Simulation summary

Within DFT (r2SCAN), TaMo2Si3C6 [P3m1] is found to have an atomic volume of 12 Å3/atom.
Within DFT-PBEsol, the erbium copper arsenide ErCu2As2 [#164] (constrained to the UCu2As2 lattice) is found to have a calculated VBM–CBM gap of 0.0 eV.